First-principles data

According to PBEsol, the (010) surface of Pt2SeTe3 (Cm) (6.0 Å film) has a mean nearest-neighbour distance of 2.556 Å, an extent of the slab's atomic coordinates along the surface normal of 3.910 Å and a separation of the closest pair of atoms of 2.438 Å.

At the PBEsol level, the (110) surface of ZnTe (F-43m) (15.0 Å film) shows a mean nearest-neighbour distance of 2.599 Å, an extent of the slab's atomic coordinates along the surface normal of 13.26 Å and a separation of the closest pair of atoms of 2.571 Å.